DFT results

r²SCAN+rVV10 with HSE06 band edges run on monoclinic Ta2Te3 (20-1) contact to tetragonal hafnium oxide (100) (remark: this method failed a lab check: a barrier's change between two metals on one substrate) finished: E_c − E_F at the interface = 4.11 eV, E_F − E_v at the interface = 2.19 eV
r²SCAN with HSE06 band edges run on germanium (110) covered by Mo3Os (remark: this method failed its lab check) finished: E_c − E_F at the interface = 0.62 eV, E_F − E_v at the interface = 0.03 eV
r²SCAN with HSE06 band edges run on gallium nitride (10-10) covered by NbPd3 (remark: this method failed its lab check) finished: E_c − E_F at the interface = 0.74 eV, E_F − E_v at the interface = 2.42 eV
r²SCAN with HSE06 band edges run on SiGe (001) covered by La5Si3 finished: E_c − E_F at the interface = 0.41 eV, E_F − E_v at the interface = 0.62 eV
r²SCAN with HSE06 band edges run on AlGaN2 (0001) covered by bismuth (remark: this method failed its lab check) finished: E_c − E_F at the interface = 1.45 eV, E_F − E_v at the interface = 2.74 eV
r²SCAN with hybrid band edges run on amorphous Lu1O1.09N0.27 on 4H-SiC (remark: a learned potential made the glass; this method failed a lab check: barrier for electrons) finished: CBO (Lu1O1.09N0.27 − 4H-SiC) = -0.336 eV
r²SCAN with HSE06 band edges run on Zr2Pd on Ge(110) (remark: this method failed its lab check) finished: E_c − E_F at the interface = 0.55 eV, E_F − E_v at the interface = 0.11 eV
r²SCAN with hybrid band edges run on SiGe3 with an a-Dy0.6Hf0.4O1.7 overlayer (remark: a learned potential made the glass; this method failed its lab check; 4f levels left out) finished: CBO (Dy0.6Hf0.4O1.7 − SiGe3) = 2.362 eV, VBO (SiGe3 − Dy0.6Hf0.4O1.7) = 2.882 eV
r²SCAN with HSE06 band edges run on HfGe2 on Cd2SeTe(001) (remark: this method failed a lab check: a barrier's change between two contacts on one III–V crystal; this method failed a lab check: a barrier's change between two nitrides or other such compounds on Si or Ge) finished: E_c − E_F at the interface = 0.01 eV, E_F − E_v at the interface = 1.09 eV
r²SCAN+rVV10 with HSE06 band edges run on orthorhombic trinickel boride (011) contact to tetragonal tribarium silicate (112) (remark: this method failed a lab check: a barrier's change between two metals on one substrate) finished: E_c − E_F at the interface = 3.73 eV, E_F − E_v at the interface = 1.21 eV
r²SCAN with HSE06 band edges run on silicon (001) covered by nickel disilicide, with S segregated at the interface (remark: this method failed its lab check) finished: E_c − E_F at the interface = 0.05 eV, E_F − E_v at the interface = 1.07 eV
r²SCAN+rVV10 with HSE06 band edges run on palladium (100)/titanium trisulfide monolayer junction (remark: this method failed a lab check: a barrier's change between two contacts, against spectra) finished: E_c − E_F at the interface = 0.301 eV, E_F − E_v at the interface = 0.815 eV
r²SCAN+rVV10 with HSE06 band edges run on cubic ScPt (110) contact to chalcopyrite CaGeN2 (001) (remark: this method failed a lab check: a barrier's change between two metals on one substrate) finished: E_c − E_F at the interface = 1.68 eV, E_F − E_v at the interface = 2.33 eV
r²SCAN+rVV10 with HSE06 band edges run on chromium (100)/α-In2Se3 monolayer (tetrahedral indium down) junction (remark: the sheet didn't stay whole; this method failed a lab check: a barrier's change between two contacts, against spectra) finished: E_c − E_F at the interface = 0.286 eV, E_F − E_v at the interface = 1.251 eV
r²SCAN+rVV10 with HSE06 band edges run on trigonal Ni2In3 (0001) contact to monoclinic arsenic telluride (001) (remark: this method failed a lab check: a barrier's change between two metals on one substrate) finished: E_c − E_F at the interface = 0.23 eV, E_F − E_v at the interface = 0.44 eV
r²SCAN+rVV10 with HSE06 band edges run on L12 NbIr3 (110) contact to tetragonal Si3Ge (112) [diamond structure (110)] (remark: this method failed a lab check: a barrier's change between two metals on one substrate) finished: E_c − E_F at the interface = 0.68 eV, E_F − E_v at the interface = 0.14 eV